Simulation summary

Formula & Symmetry & Method & Remark & Result \\
\hline
InGa2P2Sb & Imm2 & DFT-LDA & - & Hill shear modulus 36.31 GPa; Young's modulus (Voigt–Reuss–Hill average) 92.78 GPa; Poisson's ratio (Hill) 0.278; empirical Vickers hardness estimate 5.482 GPa; longitudinal sound speed in the polycrystalline material 4.816 km/s; S-wave velocity of the polycrystalline material 2.671 km/s \\
HfFeIrTl & F-43m & r²SCAN & - & computed Eg 0.00 eV \\
Ag2CdZrS4 & I-42m & r²SCAN & without LO-TO splitting & ω_max(Γ) 362 cm⁻¹ \\
tetragonal CaCuGa2Ge & I4mm, No. 107 & AM05 & - & D(E) averaged from about 0.2 eV below to about 0.2 eV above EF 0.223 states/eV per atom \\